Crystal  Case  Theory  Remark  Result
6-atom Nb cluster on the β-Si3N4(10-10) surface terminated by 4.5 NH2 and 4.5 NH per nm²  -  r2SCAN+rVV10  this method missed its lab check; reactions weren't searched for, so a lower one may exist  energy of a form that breaks surface bonds, relative to the lowest intact form -1.32 eV
Rh(CO)2* dissociation to Rh(CO)* and CO* on Al–Rh-terminated RhAl(110) with an adlayer of 11.9 Al atoms nm⁻²  1.01 nm² cell  rev-vdW-DF2  this method puts whole depositions too far uphill; the surface itself rearranges  reaction energy (each species adsorbed separately) -0.47 eV